First-principles data

With TASK, we obtain for near-interfacial V_O defect with one H atom added, a-SiO2 on a-InGaZnO4 (3.1 Å deep in a-InGaZnO4, measured from interface 2) (remark: one site in one model; a metastable level in HSE06; the glass itself may hold the carrier; the passivant doesn't stay bonded at the defect; an unsure charge correction; its depth differs with its charge; the same calculation in HSE06 missed its lab check) an E_t − E_v (+3/+2), a-InGaZnO4 of 2.02 eV.